Q: What does r²SCAN ΔSCF give for a Hf atom (bonded to 6 O at 2.01 to 2.74 Å and 1 W at 3.22 Å; 2.0 Å from the defect's centre; 2.6 Å into the monoclinic HfO2(010) from the electrode's outer plane) at an O vacancy (1.9 Å into the monoclinic HfO2(010) from the electrode's outer plane) in a stack of W(110)/m-HfO₂(010)/W(110) stack with 5.6 extra O atoms per nm² (remark: atoms' shifts narrowly missed their lab check; one small model of the interface; a final state screened by an electron from the metal, up to 1 eV under the poorly screened one; the frozen core made Hf's shifts 21% too large in test molecules)?
A: The ΔE_B(Hf 4f) relative to the same atom in the defect-free system is -0.05 eV.